First-principles data

1. Mn2FeGeN (I4/mcm): PBEsol+DMFT largest screened d-shell local moment in the paramagnetic phase 0.963 μB, max. d-shell μ_inst 2.181 μB
2. CaAgRhH6 (F-43m): PBEsol+DMFT largest screened d-shell local moment in the paramagnetic phase 0.019 μB, max. d-shell μ_inst 1.063 μB